| crystal | space group | case | theory | remark | isotropic HFCC for ¹³C [MHz] | axial component b of the carbon-13 hyperfine tensor (A∥ = a + 2b) [MHz] | local spin population from Voronoi analysis [electrons] |
|---|---|---|---|---|---|---|---|
| 3C-SiC | F-43m | Ni_Si, 3C polytype, charge 0, spin 1, about Cs symmetry, nucleus: C with 3 Si at 1.86 to 1.87 Å and 1 Ni at 1.96 Å, 1.96 Å from the atom with the most spin, mean of 2 alike | PBEsol on HSE06 geometries | - | 16.6 | 9.61 | 0.227 |
| C | Fd-3m | Be_C–V_C complex, charge -3, spin 1/2, about Cs symmetry, nucleus: C with 4 C at 1.54 to 1.56 Å, 2.48 Å from the atom with the most spin, mean of 2 alike | PBEsol on HSE06 geometries | not a gapped ground state in this method | 15.0 | 1.92 | 0.015 |